Simulation summary

Q: What does r2SCAN+rVV10 give for an antipolar Pbca HfO2 (001) slab in vacuum (6 cation layers) (indexing cell: 10.0 × 5.2 × 5.0 Å, surfaces: bare, defects per 52 Å² cell: 2 Gd_Hf and 1 V_O, dopant position: outermost cation layer) (remark: not checked against measurements)?
A: The mean CN_eff(Gd) is 5.35, the average nearest-neighbor bond length of Gd is 2.248 Å, the mean net atomic charge of Gd from Bader analysis is 2.09 e, the minimum distance between gadolinium atoms is 5.92 Å, the smallest separation between gadolinium and a vacant oxygen site is 2.19 Å and the average change in bond vectors far from the dopants is 0.01 Å.